Calculated properties

According to HSE06-D3(BJ)//r2SCAN+rVV10, the reaction Si-H* + BCl3 → Si-Cl* + BHCl2 (ligand's swap with surface hydrogen) on Si(100)-(2×1):H (one H per dimer atom) (cell area 1.18 nm²) (remark: its k-points omit Γ, so the gap may be too wide) has an E_LUMO − E_vac of the slab after reaction, with any gaseous byproduct removed of -3.61 eV.

At the r2SCAN+rVV10 level, a shorted capacitor of wurtzite ZnO (0001) between W(110) electrodes (8 cation planes thick, bcc W strained to fit the film, single domain, planes counted from the interface that the polarization points away from) (remark: not checked against measurements; an interface reacted) shows a Bader charge averaged over the cations in cation plane 1 of 0.85 e, a Bader charge averaged over the cations in cation plane 2 of 1.25 e, a Bader charge averaged over the cations in cation plane 3 of 1.26 e, a Bader charge averaged over the cations in cation plane 4 of 1.26 e, a Bader charge averaged over the cations in cation plane 5 of 1.26 e and a Bader charge averaged over the cations in cation plane 6 of 1.26 e.

According to r2SCAN, an O atom (bonded to 1 In and 3 Zn; 3.21 Å from the defect) at an O vacancy (charge +2; the missing O was bonded to 2 In and 2 Zn; nearest metals Zn at 2.0 Å, In at 2.4 Å, Zn at 2.6 Å, In at 2.9 Å and Zn at 3.3 Å) in amorphous In-Zn oxide (In:Zn = 1:5) (remark: not checked against measurements; a learned potential made the glass; without the cell's charged background, about 0.2 eV higher per unit of positive charge; with the core hole its sign may differ) has an O 1s binding energy shift without final-state effects, relative to the O average in the defect-free film of -0.03 eV and a defect-induced initial-state shift in the O 1s binding energy of the same atom of -0.05 eV.

According to r2SCAN on HSE06 geometries, the W_In-Zn_Ga complex in InGaZnO4 (P2/m) (Ga and Zn ordered in rows, charge 0, spin 1, on the In site with 6 O at a mean 2.19 Å, about Cs symmetry, nucleus: In with 6 O at 2.14 to 2.21 Å, 3.32 Å from the atom with the most spin, mean of 2 alike) (remark: sensitive to the k-mesh) has a C_Q(¹¹⁵In) of 149 MHz and a Voronoi spin population of the atom of 0.024 electrons.

According to r2SCAN-D4/SMD//B3LYP-D4, the aqueous cleavage of the Si-O bond of Si(OH)3-OCH3 (a cluster model of deposited SiO2) by water (helped by H3PO4) (3 additional explicit water molecules, 1 M etchant, associative mechanism) (remark: this method missed its lab check) has a ΔG of the reactant complex vs. separated reactants (25 °C) of 9.9 kJ/mol, a G_rel of the Si–O bond-forming, H-transfer transition state TS1 (25 °C, zero at separated reactants) of 57.1 kJ/mol, a G_rel of the intermediate (adduct, 25 °C, separated reactants as reference) of 56.2 kJ/mol and a Gibbs free energy of the product complex relative to the separated reactants at 25 °C of 8.6 kJ/mol.

According to r2SCAN, an O atom (bonded to 3 In and 1 Zn; 2.52 Å from the defect) at an O vacancy (charge 0; the missing O was bonded to 3 In; nearest metals In at 1.8 Å, In at 1.9 Å, In at 2.2 Å, Zn at 3.4 Å and Zn at 3.5 Å) in amorphous In-Zn-O with In:Zn = 5:1 (remark: not checked against measurements; a learned potential made the glass; it may ionize in a larger cell; includes a lasting rearrangement of the glass; with the core hole its sign may differ) has an O 1s binding energy shift without final-state effects, relative to the O average in the defect-free film of 0.39 eV and a defect-induced initial-state shift in the O 1s binding energy of the same atom of 0.12 eV.

According to LAK on r2SCAN geometries, an O atom (bonded to 3 Ga; 1.93 Å from the defect) at an O vacancy (charge +2; the missing O was bonded to 3 Ga; nearest metals Ga at 1.8 Å, Ga at 2.1 Å, Ga at 2.4 Å, Ga at 2.8 Å and Ga at 3.3 Å) in amorphous Ga2O3 (a-Ga2O3) (remark: such values missed their lab check; a learned potential made the glass; the structure isn't a minimum in HSE06; includes a lasting rearrangement of the glass) has a nuclear quadrupole coupling constant C_Q of ¹⁷O of 5.67 MHz.

At the HSE06 level, a near-interface V_O–H complex for SiO2 on strain-relaxed Si0.25Ge0.75(001) (z = 0.0 Å into amorphous SiO2, with z = 0 at interface 1) (remark: one site in one model; not checked against measurements) shows a reaction energy ΔE of passivation by atom exchange with H2 molecules, for a Fermi level in the middle of the Si0.25Ge0.75 band gap (ΔE < 0 if exothermic) of 0.93 eV.

At the G0W0@ωB97X-D3(BJ)//ωB97X-D3(BJ) level, gaseous SeMePh (name: methyl(phenyl)selenium) (remark: not checked against measurements) shows a BE of occupied level 16 (levels counted from the highest, degeneracies grouped) of 20.8 eV, a BE of occupied level 17 (levels counted from the highest, degeneracies grouped) of 23.2 eV, a BE of occupied level 18 (levels counted from the highest, degeneracies grouped) of 23.6 eV, a BE of occupied level 19 (levels counted from the highest, degeneracies grouped) of 24.4 eV and a BE of occupied level 20 (levels counted from the highest, degeneracies grouped) of 26.5 eV.

According to r2SCAN with semicore states, a Zn atom (bonded to 4 O at 1.91 to 2.11 Å) (the higher in coupling of 2 such) in amorphous Ga-Zn-O with Ga:Zn = 1:2 (pristine, quenched model 5) (remark: such values missed their lab check; a learned potential made the glass) has a C_Q (e²qQ/h) of ⁶⁷Zn of 19.9 MHz.

At the harmonic transition-state theory on RPBE//rev-vdW-DF2 level, CC(O)CC(CF3)O* → CCCC(CF3)O* + O* on Al/Cu-terminated θ-CuAl2(101) (remark: the surface itself rearranges) shows a log10(k_f/s⁻¹) at 200 °C of 4.2, a log10(k_f/s⁻¹) at 300 °C of 5.9, a log10(k_f/s⁻¹) at 400 °C of 7.0 and a log10(k_rev/s⁻¹) at 300 °C, per site at unit coverages of -1.7.

According to HSE06 on r2SCAN geometries, an O atom (bonded to 1 In, 1 Ga and 1 Zn; 2.66 Å from the defect) at an O vacancy holding one H (charge -1; as H on metal; the missing O was bonded to 1 Ga and 3 Zn; nearest metals Zn at 1.5 Å, Ga at 1.7 Å, Zn at 2.0 Å, Zn at 2.3 Å and Ga at 3.4 Å) in amorphous In-Ga-Zn-O (In:Ga:Zn = 1:3:6) (remark: such values missed their lab check; a learned potential made the glass; metals trap two of the electrons, and in HSE06 such forms are almost never as stable as charge +1) has a nuclear quadrupole coupling constant C_Q of ¹⁷O of 5.25 MHz.

According to HSE06, Ti on Zr's site in monoclinic ZrO2 (P21/c) (charge -1, spin 1/2, about C1 symmetry, nucleus: Zr with 7 O at 2.08 to 2.27 Å, 3.45 Å from the atom with the most spin) has a Voronoi spin population of the atom of 0.002 electrons, a local s-channel spin population (PAW-sphere projection) of 0.001 electrons and an integrated d spin density inside the atomic PAW sphere of 0.001 electrons.

According to r2SCAN+rVV10, SiMe3(NMe2) adsorbed on Ge(111), with one Cl on each top Ge atom (molecularly adsorbed at 0.80 per nm²) has a minimum nonbonded N(ads)···Cl(surf) distance of 2.90 Å, a largest-magnitude change in Si-C bond length on adsorption (signed) of -0.012 Å and a largest-magnitude change in Si-N bond length on adsorption (signed) of 0.011 Å.

At the r2SCAN level, Mg-Si co-doped wurtzite Al0.67Sc0.33N with 2.08% Mg and 2.08% Si on the cation sites (σ = 0, single SQS configuration, Al30Sc16SiMgN48) (remark: not checked against measurements) shows a lattice parameter a of 3.264 Å and a unit-cell edge c of 5.019 Å.

According to r2SCAN, an O atom (bonded to 1 In and 3 Zn; 3.11 Å from the defect) at interstitial H (charge -1; as H on metal; nearest metals Zn at 1.6 Å, Zn at 1.9 Å, Ga at 2.5 Å, Zn at 2.6 Å and Ga at 3.0 Å) in amorphous In-Ga-Zn-O (In:Ga:Zn = 1:1:2) (remark: such values missed their lab check; a learned potential made the glass; usually not the lowest form at this charge) has a nuclear quadrupole coupling constant C_Q of ¹⁷O of 3.21 MHz and a η_Q of 0.26.

At the r2SCAN ΔSCF level, Os_Ge in rutile GeO2 (P42/mnm) (charge +2, atom: Ge with 6 O at 1.83 to 1.98 Å, 3.5 Å from the defect) (remark: such values missed their lab check) shows a Ge 2p core-level shift relative to the perfect crystal of 0.67 eV, a Ge 2p BE shift due to initial-state effects, relative to the perfect lattice of 0.73 eV and a final-state contribution to the Ge 2p core-level shift relative to the perfect crystal of -0.06 eV.

At the TASK level, interstitial Ga near the a-HfO2/a-In3GaZn2O8 interface (0.1 Å into the amorphous HfO2 from interface 2, bonded to 5 O at charge +3) (remark: one site in one model; shallow levels aren't counted; includes a wider rearrangement of the stack) shows an only stable charge state within the gap of amorphous In3GaZn2O8 of 3 e.

According to rev-vdW-DF2, an ordered monolayer of the phosphonic acid C8H19O3P (R-PO(OH)2 → RPO3* + H2, R = octyl) on clean Ir(111) (5.24 molecules per square nanometre, with 1 in the computational cell) (remark: not checked against measurements) has a surface work function prior to functionalisation of 5.79 eV.

According to HSE06 on r2SCAN geometries, an excess Ir atom in non-crystalline Y2Si2O7 (ensemble mean over amorphous models, lowest-energy site in each) (remark: not checked against measurements; a learned potential made the glass) has a (+2/+3) thermodynamic transition level above the valence band edge of 2.48 eV, a (+1/+2) thermodynamic transition level above the valence band edge of 2.63 eV and a (-1/+1) thermodynamic transition level above the valence band edge of 3.90 eV.

According to transition-state theory on rev-vdW-DF2//r2SCAN+rVV10, the reaction F* + H* → HF(g) (recombinative desorption) at two bonded surface atoms (Si-F and C-H) on otherwise hydrogen-terminated 4H-SiC(11-20) surface (cell area 1.07 nm²) (remark: r2SCAN+rVV10 missed its lab check on barriers; the products lie above the transition state) has a log10 of the first-order rate constant for barrier crossing in 1/s at 1100 °C of 0.6, a log10 of the first-order rate constant for barrier crossing in 1/s at 1350 °C of 2.7 and a log10 of the first-order rate constant for barrier crossing in 1/s at 1600 °C of 4.2.

At the PBEsol ΔSCF on r2SCAN+rVV10 geometries level, an F atom (bonded to Si of the surface) of reacted hexafluorobutadiene (split into C4F5 (on Ni and Si) and F (on Si)) on bare (010) surface of NiSi (space group Pnma, b < a and b < c) (at a coverage of 0.89/nm²) (remark: not checked against measurements; the thin slab distorts; the surface is metastable, as it has a lower form; other products may be lower) shows a ΔE_B(F 1s) + Φ(adsorbate-free surface), relative to gaseous C4F6 F bonded to C at 1.35 Å of -3.98 eV.

According to r2SCAN, cadmium diffusing by the vacancy mechanism in HfC (Fm-3m) (on the C sublattice, in a pair with one C vacancy) (remark: not checked against measurements; activation energies built on it missed their lab check) has an E_m (3D) of 3.88 eV and a highest saddle-point energy for solute jumps, relative to the most stable solute–vacancy pair of 2.28 eV.

According to optB88-vdW//rev-vdW-DF2, the reaction Ni(CH2CHCH2)(Cp)* → Ni(cyclo[CCHCHCHCH])(CH2CHCH2)* + H* on Ni-terminated δ-Ni2Si(100) (axes b < a < c) precovered with 7.6 H per nm² (supercell area of 1.05 nm²) (remark: the same calculation in rev-vdW-DF2 missed its lab check on clean surfaces' barriers; the layer rearranges into a higher form than its reference, and a lower one may exist; DFT didn't follow the whole path) has an E_TS − E(gas-phase reactant) of -0.47 eV.